Computed values

- LaZrBiO6 (space group P312): DD-r2SCANH+SOC calculated bandgap energy 4.48 eV
- MgZnGe2As4 (space group I-4): DFT-PBEsol V/N 23.5 A^3/atom
- Sr2RuBO6 (space group Fm-3m): DFT-HSE06 (remark: not the ground state) magnetic moment per atom 0.30 Bohr magnetons per atom
- calcium sulphate (space group I41/amd): AM05 calculated bandgap energy 6.03 eV